Computed values

compound; symmetry; case; method; result
Al1 F6 Y1; R-3; (10-14)-oriented surface; r²SCAN; E_surf 0.94 J/m2
MgAgP; F-43m; -; HSEsol; calculated bandgap 0.73 eV
Cs2 Ge2 Te5; C2/c; (31-1)-oriented surface; r²SCAN+rVV10; E_surf 0.23 J/m2
La4CON2; R-3m; -; r²SCAN; calculated bandgap 0.00 eV
Cd1 Cs2 Sn1 Te4; Fddd; -; r²SCAN+rVV10; "calculated density 4.97 g/cm^3; E_compound − E_competing phases 19 meV atom⁻¹; cohesive energy of the solid 2.85 eV atom⁻¹"
Ca2 Pd1 Si1; P21/m; (10-1)-oriented surface; r²SCAN; E_surf 0.58 J/m2
BaZn2P2; P-3m1; -; HSE06; "calculated minimum direct band gap 1.61 eV; calculated density 4.91 g/cm^3; E_compound − E_competing phases 30 meV atom⁻¹"
Se1 Te4; P3121; wavelength: 940, thickness: 600, diameter: 5, bias: 1.2, gap: HSE06, bands: hse06; AMSET (on HSE06's bands); "electron mobility (μe) in the PD 1046.2 cm2/V·s; photodiode hole mobility μh 362.2 cm2/V·s"
NaMgBi; Pbca; -; r²SCAN; compression modulus 31 GPa
As4 Si1 Sn1 Zn2; I-42m; -; r²SCAN+rVV10; total magnetic moment per atom 0.00 μB/atom
As2 Ba4 Pd1; Cc; (010)-oriented surface; r²SCAN+rVV10; E_surf 0.71 J/m2
Si3 Tc5; P63/mcm; (0001)-oriented surface; r²SCAN; E_surf 2.17 J/m2